surface-fluorinated monoclinic HfO2(-111) (F areal density 18.3 nm⁻²), recoil ejection of HfF from the surface, outward-normal kick to the whole HfF group incl. shared ligands, 3 Hf-O, 3 Hf-F and 1 F-Hf bonds to the surface, Hf 2.23 Å below the highest atom, 1.31 nm² cell, 0 K, one trajectory, 22.28 eV recoil, departing fragment = kicked atoms plus ligands that stayed on them, minus any that broke away; r²SCAN molecular dynamics; M_frag (atomic spheres) at 12.83 fs: 0.00 μ_B; M_frag (atomic spheres) at 23.14 fs: 0.00 μ_B; M_frag (atomic spheres) at 36.39 fs: 0.00 μ_B; M_frag (atomic spheres) at 50.23 fs: 0.00 μ_B; M_frag (atomic spheres) at 65.19 fs: 0.00 μ_B; M_frag (atomic spheres) at 82.41 fs: 0.00 μ_B